We ran r²SCAN+rVV10 on monoclinic Br₃TeU (P2/c, #13) and found that its occupied Te 5p band center relative to the valence band maximum is -1.90 eV, its occupation n_4p per Br atom is 5.2 and its occupied Br 4p band center relative to the valence band maximum is -3.02 eV. We ran r²SCAN+rVV10 on monoclinic Br₆K₂Sn and found that its occupied Br 4p band center relative to the valence band maximum is -1.15 eV. When tetragonal Br₂ClPbRb (I4/mcm, #140) is calculated with r²SCAN+rVV10, the occupied Br 4p band center relative to the valence band maximum is -2.36 eV, the occupation n_3p per Cl atom is 5.6 and the occupied Cl 3p band center relative to the valence band maximum is -2.67 eV. We ran r²SCAN+rVV10 on monoclinic Sc₃Te₆Y (P2₁/m, #11) and found that its occupied Te 5p band center relative to the valence band maximum is -2.75 eV. We ran r²SCAN+rVV10 on tetragonal BrIInRb (P4/mmm, #123) and found that its occupied I 5p band center relative to the valence band maximum is -2.27 eV, its occupation n_4p per Br atom is 5.5 and its occupied Br 4p band center relative to the valence band maximum is -2.41 eV. We ran r²SCAN+rVV10 on CsLiAc2S4 (Cmcm) and found that its occupied S 3p band center relative to the valence band maximum is -1.08 eV. When monoclinic BrMgS₂Sb (C2/m, #12) is calculated with r²SCAN+rVV10, the occupied Br 4p band center relative to the valence band maximum is -1.97 eV. When Au2SiTe3 (Cc) is calculated with r²SCAN+rVV10, the occupied Te 5p band center relative to the valence band maximum is -3.14 eV. We ran r²SCAN+rVV10 on orthorhombic La₂STe₂ (Ibam, #72) and found that its occupied Te 5p band center relative to the valence band maximum is -1.82 eV, its occupation n_3p per S atom is 4.6 and its occupied S 3p band center relative to the valence band maximum is -2.61 eV. We ran r²SCAN+rVV10 on K2HfI2Br4 (I4/mmm) and found that its occupied Br 4p band center relative to the valence band maximum is -1.82 eV. We ran r²SCAN+rVV10 on monoclinic Cl₂I₄NbRb₂ (C2/m, #12) and found that its occupied Cl 3p band center relative to the valence band maximum is -3.81 eV. When tetragonal Pd₄Rb₂Se₁₇U₆ (P4/mnc, #128) is calculated with r²SCAN+rVV10, the occupied U 5f band center relative to the valence band maximum is -0.90 eV, the occupation n_4p per Se atom is 4.4 and the occupied Se 4p band center relative to the valence band maximum is -2.88 eV.